Formula & Symmetry & System & Functional & Formation enthalpy [eV per atom] & experiment \\
\hline
As$_2$TeS$_2$ & C2/c & - & optB86b-vdW & 0.0 & - \\
Ag$_3$Sn$_6$As & P4/nmm & no spin & r2SCAN & 0.1 & - \\
Ba$_2$Ge$_2$Bi & P4/mbm & - & r2SCAN & -0.7 & - \\
Y$_3$N & P$\bar{3}$m1 & - & r2SCAN & -1.0 & - \\
BaY$_2$WTe$_6$ & P2$_1$/m & - & r²SCAN+rVV10 & -1.2 & - \\
OsNbO$_4$ & Pca2$_1$ & - & r2SCAN & -2.0 & - \\
Co$_3$ZnGa$_3$ & Pmma & - & r2SCAN & -0.1 & - \\
CrRh$_4$ & R$\bar{3}$m & - & r2SCAN & 0.0 & - \\
TaFeSi$_2$ & Cmce & no spin & r2SCAN & -0.4 & - \\
Y5B2 & Cmmm & - & r2SCAN & -0.2 & - \\
Ni3Mo2N4 & R-3m & - & r2SCAN & -0.1 & - \\
SrCuSF & P4/nmm & - & r2SCAN & -2.3 & - \\
Ir$_3$O$_5$ & C2/c & - & r2SCAN & -0.6 & - \\
Cr2Mo2Te5 & P-1 & - & r²SCAN+rVV10 & -0.3 & - \\
GaNbWO$_6$ & Pbcn & - & r2SCAN & -2.3 & - \\
Cr$_2$SnTe$_5$ & P2$_1$/m & - & HSE06+D3 & -0.4 & - \\
CuGe$_2$O$_5$ & Pmma & - & r²SCAN+rVV10 & -1.6 & - \\
GeW$_2$O$_6$ & P2$_1$/m & - & r2SCAN & -2.0 & - \\
La4MgMo2O12 & P-1 & - & r²SCAN+U & -3.1 & - \\
NbSiO$_4$ & P1 & - & r2SCAN & -2.9 & - \\
PtIn$_2$GeS$_5$ & P3$_2$ & - & r²SCAN+rVV10 & -0.6 & - \\
BaFe$_4$O$_7$ & Pmmn & - & r2SCAN & -1.9 & - \\
ordered Ba$_{0.4}$Ca$_{0.6}$O & P2$_1$/m & - & r2SCAN & -3.0 & - \\
CuAuGa2Al2 & P4mm & - & r2SCAN & -0.3 & - \\
Ni$_2$NbSi & R$\bar{3}$m & - & r2SCAN & -0.5 & - \\
BaGeO$_2$(SO$_4$) & P$\bar{1}$ & - & r2SCAN & -2.2 & - \\
U2Os3Si & P63/mmc & - & r2SCAN & -0.4 & - \\
La$_2$FeRhTe$_6$ & P2/c & - & r²SCAN+rVV10 & -0.9 & - \\
Y$_4$Sc$_5$Zr$_2$Rh$_9$B$_{16}$ & R$\bar{3}$m & - & r2SCAN & -0.9 & - \\
SrSc2O4 & P21/m & - & r2SCAN & -3.6 & - \\
MgS & I4/mcm & - & r2SCAN & -1.6 & MgS (Fm-3m): formation enthalpy = -347 kJ/mol (298 K) \\
Fe2O2(OH) & P1 & - & r²SCAN+U+rVV10 & -1.4 & - \\